Simulation summary

1. product complex of the gas-phase ligand exchange Ru(acac)2(CO)2 + Al(CH3)2Cl → Ru(acac)Cl(CO)2 + Al(acac)(CH3)2, singlet; acac: acetylacetonate: ωB97X-D3(BJ) length of the Ru–O bond that is cleaved in the reaction 2.14 Å, MBO of the Ru–O bond that breaks in the reaction 0.27, length of the Al–Cl bond that is cleaved in the reaction 4.16 Å, MBO of the Al–Cl bond that breaks in the reaction 0.00, Ru-Cl bond distance (bond that forms during the reaction) 2.37 Å, MBO of the Ru–Cl bond that forms in the reaction 0.87